TiZr2C2 (Immm), on the lattice of HfZr2C2
functional: GGA-PBEsol
calculated band gap: 0.00 eV